Computed values

With rev-vdW-DF2, we obtain for the SnSSe-on-ZrS2 bilayer with the SnSSe layer ordered S-Sn-Se upward, in the intermediate stacking midway between AbC AcB and AbC BaC (sites lettered from the bottom, anions in capitals, strained to a common lattice) (remark: not checked against measurements) a dipole potential step (upper vacuum relative to lower vacuum) of 333.0 mV.